{"formula": "non-crystalline In–Ga–Zn oxide with [In]:[Ga]:[Zn] = 2:3:1", "case": "O atom (bonded to 2 In and 2 Zn; 2.51 Å from the defect) at an O vacancy holding one H (charge +1; as H on metal; the missing O was bonded to 2 Ga and 1 Zn; nearest metals Ga at 1.7 Å, Ga at 1.7 Å, Zn at 2.6 Å, Ga at 3.5 Å and Zn at 3.5 Å)", "xc": "LAK on r2SCAN geometries", "remark": "such values missed their lab check; a learned potential made the glass; includes a lasting rearrangement of the glass", "NQCC C_Q for ¹⁷O [MHz]": 2.15}
{"formula": "Si2Cl6* splitting into 2 SiCl3* on Si-terminated NiSi2(111) precovered with 7.8 Cl per nm²", "case": "slab cell with a surface area of 1.15 nm²", "xc": "RPBE//rev-vdW-DF2", "remark": "only an estimate, as no saddle converged; the reactant is unbound in this method, so this means little", "forward activation barrier from the adsorbed reactant [eV]": 2.62}
{"formula": "gaseous PdCp(NH2)", "case": "name: amido(cyclopentadienyl)palladium", "xc": "G0W0@ωB97X-D3(BJ)//ωB97X-D3(BJ)", "remark": "not checked against measurements", "negative of the energy of occupied level 13 relative to vacuum, counted from the highest, degenerate levels grouped [eV]": 15.3, "negative of the energy of occupied level 14 relative to vacuum, counted from the highest, degenerate levels grouped [eV]": 17.6, "negative of the energy of occupied level 15 relative to vacuum, counted from the highest, degenerate levels grouped [eV]": 18.1, "negative of the energy of occupied level 16 relative to vacuum, counted from the highest, degenerate levels grouped [eV]": 22.4, "negative of the energy of occupied level 17 relative to vacuum, counted from the highest, degenerate levels grouped [eV]": 22.9, "negative of the energy of occupied level 18 relative to vacuum, counted from the highest, degenerate levels grouped [eV]": 25.1}
{"formula": "[Ba(OH)(H2O)7]+ in aqueous media", "case": "singlet complex with a dodecahedral structure", "xc": "ωB97M-V/SMD//B3LYP-D4 with no outer waters", "orbital energy of the HOMO [eV]": -9.860, "LUMO energy (may be a diffuse state) [eV]": 0.268, "solvation energy ΔE_solv in implicit solvent [kJ mol⁻¹]": -349.9, "dipole moment about the center of mass [D]": 11.16}
{"formula": "Al4Sb3As", "sg": "P-43m, cubic", "case": "C_i, chemically ordered alloy", "xc": "HSE06", "remark": "a lower state may be missing; this method missed its lab check on levels", "ZPL for capture of a valence-band hole (initial charge state -1) [eV]": 0.85, "lattice reorganization energy λ (h⁺ capture, initial q = -1) [eV]": 0.74}
{"formula": "ZnInGaO4", "sg": "R3m", "case": "Al on Zn's site, ordered model, charge +1, no free-carrier scattering, 1e20 defects/cm³, 300 K, relaxation-time approximation", "xc": "r2SCAN + T-matrix and Boltzmann transport", "remark": "this method missed its lab check on dopants that give free carriers; the defect's scattering is probably a little low; the real, disordered material conducts heat much less well", "phonon mean free path ℓ at which the normalised accumulated κ is 50% [nm]": 190}
{"formula": "gas-phase ligand-exchange reaction HfHF3 + SiH4 → HfH2F2 + SiH3F", "xc": "transition-state theory with Eckart tunneling on PBE0-D3(BJ)//ωB97X-D3(BJ)", "remark": "not checked against measurements", "log₁₀ of the second-order rate constant (cm³ molecule⁻¹ s⁻¹) in the infinite-pressure limit at 100 °C": -26.9, "log₁₀ of the second-order rate constant (cm³ molecule⁻¹ s⁻¹) in the infinite-pressure limit at 200 °C": -24.0, "log₁₀ of the second-order rate constant (cm³ molecule⁻¹ s⁻¹) in the infinite-pressure limit at 300 °C": -22.1, "log₁₀ of the second-order rate constant (cm³ molecule⁻¹ s⁻¹) in the infinite-pressure limit at 400 °C": -20.8}
{"formula": "amorphous In-Ga-Zn oxide (In:Ga:Zn = 2:1:3)", "case": "O atom (bonded to 1 In and 2 Zn; 3.48 Å from the defect) at an O vacancy holding one H (charge +1; as H on metal; the missing O was bonded to 3 In; nearest metals In at 2.1 Å, In at 2.2 Å, In at 2.6 Å, Ga at 2.7 Å and Ga at 3.2 Å)", "xc": "LAK on r2SCAN geometries", "remark": "such values missed their lab check; a learned potential made the glass", "NQCC C_Q for ¹⁷O [MHz]": 3.55}
{"formula": "anatase TiO2(001) ALD starting surface with 4.7 terminal hydroxyls (OH) per nm²", "case": "reaction O-H* + TiCp(OMe)3 → O-Ti(C5H5)(OMe)2* + MeOH (first ligand exchange), in-plane supercell area 1.28 nm²", "xc": "transition-state theory on r2SCAN+rVV10", "remark": "this method missed its lab check on barriers; a higher saddle may lie on the way; a lower path may exist; the products lie above the transition state", "log10 of the rate coefficient in s⁻¹ for crossing the barrier out of the adsorbed state at 100 °C": 5.7, "log10 of the rate coefficient in s⁻¹ for crossing the barrier out of the adsorbed state at 200 °C": 7.3, "log10 of the rate coefficient in s⁻¹ for crossing the barrier out of the adsorbed state at 300 °C": 8.3, "log10 of the rate coefficient in s⁻¹ for crossing the barrier out of the adsorbed state at 400 °C": 9.0}
{"formula": "Cl loss from WOCl4* to give WOCl3* and Cl* on the Si-terminated (112) facet of tetragonal-phase WSi2 already carrying 5.6 I adatoms per nm²", "case": "slab cell with a surface area of 1.24 nm²", "xc": "harmonic transition-state theory on rev-vdW-DF2", "remark": "this method missed its lab check on clean surfaces' barriers; the surface itself rearranges; the layer rearranges into a higher form than its reference, and a lower one may exist; the layer has a lower arrangement that the search missed; the barrier may be too high, as the path starts above the reactants' lowest state; the saddle has no imaginary mode on a rigid slab; may include a further rebuilding of the surface; may be too fast, as any rise to the separated fragments isn't counted", "log10 k_f(200 °C) in s⁻¹": 3.5, "log10 k_f(300 °C) in s⁻¹": 5.0, "log10 k_f(400 °C) in s⁻¹": 6.1}
{"formula": "gaseous IrH3", "case": "name: iridium trihydride", "xc": "binary-encounter-Bethe (BEB) theory on G0W0 levels//ωB97X-D3(BJ)", "remark": "not checked against measurements", "σ_ion (total, electron impact, 70 eV) [Å²]": 9.21, "σ_ion (total, electron impact, 100 eV) [Å²]": 8.78, "σ_ion (total, electron impact, 200 eV) [Å²]": 6.87, "σ_ion (total, electron impact, 500 eV) [Å²]": 4.01, "σ_ion (total, electron impact, 1000 eV) [Å²]": 2.43}
{"formula": "O adsorbed on clean Ir(111), coverage 5.2 nm⁻²", "case": "removal of one surface atom as IrO3(g), 0.76 nm² slab cell", "xc": "rev-vdW-DF2//r2SCAN+rVV10", "remark": "not checked against measurements; an upper bound", "E_rem, lowest value among the sites found, any ligands sourced from the surface [eV]": 6.35}
{"formula": "P63mc GaN containing 2.7×10²¹ cm⁻³ of Sc_Ga substitutional defects (6.25% of Ga sites)", "case": "periodic dopants in charge state q = 0, undoped lattice parameters from r2SCAN, w/o SOC", "xc": "r2SCAN", "remark": "not checked against measurements", "average energy above the valence band maximum of the Sc d level in the conduction band [eV]": 5.20, "conduction-band Sc d-level bottom (VBM set to zero) [eV]": 4.52, "energy above the valence band edge of the top of the Sc d level in the conduction band [eV]": 6.85, "fractional occupation of the Sc d level in the conduction band [%]": 0.0, "Sc contribution to the Sc d-derived level in the conduction band [%]": 50}
{"formula": "ZrSi2", "sg": "Cmcm, orthorhombic", "case": "F_i, most stable position, F coordination: 1 Si + 1 Zr, F precursor: HF, by-product: H2", "xc": "r2SCAN+rVV10 on rescaled r2SCAN geometries", "remark": "not checked against measurements", "solution energy E_sol excluding zero-point energy [eV]": 1.85, "ZPE-corrected solution energy (ZPE from r2SCAN) [eV]": 1.81}
{"formula": "RuSi", "sg": "Pm-3m, cubic", "case": "germanium diffusion by exchange with a vacancy, substitutional on the Si site, paired with V_Si", "xc": "PBEsol on r2SCAN geometries", "remark": "the same calculation in r2SCAN missed its lab check", "Q at fixed vacancy concentration [eV]": 1.90}
{"formula": "gas-phase oxidative addition WCp2 + PH3 → WH(PH2)Cp2", "xc": "ωB97X-D3(BJ)", "product P-H distance for the bond that was broken [Å]": 2.68, "MBO(P···H) for the cleaved bond in the product": 0.00, "d(W–P) of the new bond in the product [Å]": 2.52, "Mayer bond order (MBO) of the newly formed W–P bond in the product": 0.98, "d(W–H) of the new bond in the product [Å]": 1.70, "Mayer bond order (MBO) of the newly formed W–H bond in the product": 0.88}
{"formula": "parallel bilayer of CdCl2 on GaSe midway between AbbA BcA and AbbA CaB stacking", "case": "site order bottom to top, uppercase = anion, coherently strained layers", "xc": "rev-vdW-DF2", "remark": "not checked against measurements; sensitive to the choice of valence shells", "stacking energy relative to AbbA BcA [meV per unit cell]": 12.29, "van der Waals gap (distance between facing atomic planes) [Å]": 3.232}
{"formula": "InP", "sg": "F-43m, cubic", "case": "substitutional Si on the In site at the In core of a Lomer dislocation, Burgers vector 1/2⟨110⟩, line along ⟨110⟩, glide plane (001), core structure: 5/7 ring, one defect per 16.7 Å of line", "xc": "HSE06 on r2SCAN geometries", "remark": "the same calculation in r2SCAN missed its lab check in Si; includes the potential of a charged line, which depends on the cell; the crystal between the cell's cores is strongly sheared", "binding energy to the dislocation (positive = attractive) at a Fermi level 0.59 eV above the VBM [eV]": 1.50, "binding energy to the dislocation (positive = attractive) at a Fermi level 0.91 eV above the VBM [eV]": 1.50}
{"formula": "Ti", "sg": "P6_3/mmc, hexagonal", "case": "free-standing (0001) nanofilm (thickness 1.16 nm), 5 atomic layers thick, [1-100] transport direction, T = 300 K", "xc": "r2SCAN", "remark": "not checked against measurements; magnetic here, unlike the bulk, perhaps spuriously; functionals differ widely on its moments", "G_ball/W (ΔE_F = -0.2 eV) [G₀/nm]": 7.08, "G_ball/W (ΔE_F = -0.1 eV) [G₀/nm]": 7.20, "G_ball/W (ΔE_F = +0.1 eV) [G₀/nm]": 8.40, "G_ball/W (ΔE_F = +0.2 eV) [G₀/nm]": 11.3}
{"formula": "gas-phase oxidative addition Pt(acac)2 + CH3CH2I → Pt(C2H5)(acac)2I", "case": "acac: acetylacetonate", "xc": "r2SCAN-D4//ωB97X-D3(BJ)", "remark": "the same calculation in ωB97M-V missed its lab check on activation energies; backside and radical paths weren't searched", "enthalpy of activation at 298 K (singlet pathway, from separated reactants) [kJ mol⁻¹]": 160.3}
{"formula": "Ru diffusing along the (10-13) grain boundary with symmetric tilt about [1-210] in hexagonal close-packed Ru", "xc": "r2SCAN", "remark": "this method missed its lab check", "v_Ru migration energy, [1-210] direction [eV]": 0.94, "v_Ru migration energy, [30-3-2] direction [eV]": 2.63, "self-interstitial migration barrier along [1-210] (Ru) [eV]": 0.78, "self-interstitial migration barrier along [30-3-2] (Ru) [eV]": 3.29}
{"formula": "breakup of surface-bound CCHC into adsorbed CHC and a C adatom on the (211) face of rhodium already carrying 19.7 oxygen atoms per square nanometer", "case": "slab cell with a surface area of 1.07 nm²", "xc": "r2SCAN+rVV10//rev-vdW-DF2", "remark": "the same calculation in rev-vdW-DF2 missed its lab check on clean surfaces' barriers; the surface itself rearranges; the layer rearranges into a higher form than its reference, and a lower one may exist; an adsorbed state may be short-lived; the energy of spin polarization is rev-vdW-DF2's; may include a further rebuilding of the surface; the slab's lower magnetic state isn't used", "reverse reaction barrier with respect to separately adsorbed products [eV]": 1.81}
{"formula": "AlGa7As8", "sg": "F-43m, cubic", "case": "Nb_Ga, chemically ordered alloy, 4a site, 4 As neighbors, mean bond length 2.46 Å", "xc": "r2SCAN with HSE06 band edges", "zero-phonon energy for electron capture at a centre of charge +1 [eV]": 1.13, "lattice relaxation energy for electron capture by the +1 charge state [eV]": 0.10, "average vibrational quantum for electron capture by a centre of charge +1 [meV]": 24, "lower bound on the Huang–Rhys factor S for electron capture in charge state +1": 4.2, "classical electron capture barrier for charge state +1 [eV]": 2.56, "emission linewidth at room temperature for electron capture by the +1 charge state [eV]": 0.18}
{"formula": "a single Al adatom at an A step (with a square microfacet) of Ag(111)", "xc": "transition-state theory on PBEsol with r2SCAN+rVV10's prefactor", "remark": "the same calculation in r2SCAN+rVV10 missed its lab check on barriers; the adatom is metastable, as it's lower once it enters or rearranges the surface; the prefactor is assumed, and may be tenfold off; only a scale, as the barrier is under 3 kT", "Γ_ex per path for step descent at 25 °C [s⁻¹]": 1.5e+12, "Γ_ex per path for step descent at 100 °C [s⁻¹]": 1.7e+12, "Γ_ex per path for step descent at 250 °C [s⁻¹]": 1.9e+12, "Γ_ex per path for step descent at 400 °C [s⁻¹]": 2.1e+12}
{"formula": "polar orthorhombic (Pca21) Hf0.5Zr0.5O2 with Y on 12.5% of the cation sites and F on 6.25% of the anion sites", "case": "zero stress, one Hf14Zr14Y4O60F4 SQS supercell, best unconstrained minimum-energy path found for switching 32 f.u.", "xc": "LDA", "remark": "not checked against measurements", "polarisation switching barrier [meV per formula unit]": 31.2}
{"formula": "amorphous In-Zn-O with In:Zn = 2:1", "case": "O atom (bonded to 1 In and 3 Zn at 1.93 to 2.14 Å), sample 8, generated by quenching, no defect introduced", "xc": "LAK on r2SCAN geometries", "remark": "such values missed their lab check; a learned potential made the glass", "NQCC C_Q for ¹⁷O [MHz]": 2.10}
{"formula": "bare AlN(10-10)", "case": "C atom (bonded to H, 2 C and Co; one of 5 alike) of intact adsorbed CoCp(CO)2, coverage 1.08 per nm²", "xc": "r2SCAN ΔSCF on r2SCAN+rVV10 geometries", "remark": "its lab check passed, but had no case like this", "C 1s binding energy (referenced to the vacuum level of the adsorbate-free surface, calibrated to one measured line) [eV]": 290.13}
{"formula": "atomic N adsorbed on bare tetragonal SrTiO3(001), TiO2-ended", "case": "coverage of 0.83 nm⁻²", "xc": "ωB97M-V//r2SCAN+rVV10", "remark": "not checked against measurements; the real surface's reconstruction is left out; a bond of the surface opens", "adsorbate binding energy E_b (more negative = stronger binding) [eV]": -2.27, "adsorption energy per half N2 molecule consumed, free N2 as reference [eV]": 2.74}
{"formula": "amorphous SiO2 with 4.1 OH per nm²", "case": "O atom (in C12H28HfO4; bonded to C and Hf; O-C 1.41 Å, O-Hf 1.94 Å) of reacted Hf(OiPr)4 (split into C9H21HfO3 (on O) and C3H7O (on Si)), coverage 0.34 per nm²", "xc": "r2SCAN+rVV10", "remark": "one small patch, and a learned potential made the glass; the surface is metastable, as it has a lower form; other products may be lower", "perpendicular height above the outermost heavy atom of the adsorbate-free substrate [Å]": 0.4}
{"formula": "pristine Si(001)(2×1)", "case": "band of the bend of OH bonded to Si (mixed with the Si-O stretch of OH bonded to Si; one mode per cell) at the reacting site after the step H2O(g) → OH* + H* (at the two atoms of one dimer (bare Si and bare Ge)), 2.4 nm² per periodic cell", "xc": "rev-vdW-DF2", "remark": "the product may have lower forms", "harmonic wavenumber [cm-1]": 774}
{"formula": "beta-Ga2O3", "sg": "C2/m, monoclinic", "case": "Ca_Ga–Li_Ga, charge -2, spin 1/2, on the Ga site with 4 O at a mean 1.84 Å and the Ga site with 6 O at a mean 2.00 Å, about C1 symmetry, nucleus: Ga with 4 O at 1.78 to 1.89 Å, 3.01 Å from the atom with the most spin", "xc": "DD-PBE0 on HSE06 geometries", "remark": "the isotropic part lacks core polarization", "⁶⁹Ga isotropic hyperfine coupling [MHz]": -6.95, "dipolar hyperfine coupling T(⁶⁹Ga) (A∥ = A_iso + 2T) [MHz]": 0.55}
{"formula": "tetragonal P4mm PbTiO3(001) ferroelectric capacitor with Ir(001) electrodes under short-circuit boundary conditions", "case": "16 cation layers, TiO2 below, PbO above, fcc Ir lattice-matched to the film, abrupt interfaces, monodomain, polarization oriented toward the top interface, numbering from the bottom interface (P points away from it)", "xc": "r2SCAN+rVV10", "remark": "not checked against measurements", "average atoms-in-molecules (AIM) charge per cation in cation layer 13 [e]": 2.28, "average atoms-in-molecules (AIM) charge per cation in cation layer 14 [e]": 1.42, "average atoms-in-molecules (AIM) charge per cation in cation layer 15 [e]": 2.28, "average atoms-in-molecules (AIM) charge per cation in cation layer 16 [e]": 1.09}